First-principles data

crystal, theory, upper limit of the phonon spectrum [1/cm], average phonon wavenumber [1/cm], ΘD from the first moment of the phonon DOS [K], largest gap in the phonon spectrum [1/cm], zero-point energy [meV/atom], constant-volume specific heat capacity at 298 K [J g⁻¹ K⁻¹]
η2-AlCu, r2SCAN, 401, 213, 409, 32, 39.6, 0.500